DFT results

HISS predicts that interstitial Fe in 4H-SiC (P63mc) (net spin 1 μB at charge -1 and 0 μB at charge -2) (remark: such values missed their lab check) has an emission width at 0 K (hole capture at charge -2) of 0.41 eV. PBEsol predicts that cubic C (carbon) (Fd-3m) (stretched along [100], otherwise unconstrained) (remark: the same calculation in r2SCAN missed its lab check) has an ideal tensile strength (first peak of the true stress) of 214.5 GPa.